compound, space group, method, result
Pt4Nb, "I4/m, #87", HSEsol+SOC, density of states N(E) averaged over approximately EF ± 0.4 eV 0.672 states/eV per atom
Au2CdSiS4, Pmn21, r²SCAN, volume per atom 22.7 A^3/atom